Compound; System; Theory; Remark; NQCC C_Q for ¹⁷O [MHz]
amorphous InGaZnO4 of low density (5.53 g/cm³); O atom (bonded to 2 In and 1 Zn at 2.01 to 2.11 Å), defect-free, quenched sample 8; r²SCAN with semicore states; "such values missed their lab check; a learned potential made the glass"; 5.08